Simulation summary

Formula	System	Method	Remark	Result
1,3-dimethylimidazol-2-ylidene adsorbed on Si(100)-(2×1), with one OH and one H on each dimer, and every OH on the same side of the row	molecular adsorption, coverage 0.85 nm⁻²	HSE06-D3//r2SCAN+rVV10	not checked against measurements; at best metastable, as a reacted form is lower in r2SCAN+rVV10	ΔE_ads (negative means binding) -1.02 eV
atomic H adsorbed on Mo(110) precovered with 10.7 O per nm²	1.12 nm² cell	rev-vdW-DF2	the layer rearranges into a lower form than its reference; the layer has a lower arrangement that the search missed	shortest H–Mo bond length between adsorbate and surface 1.88 Å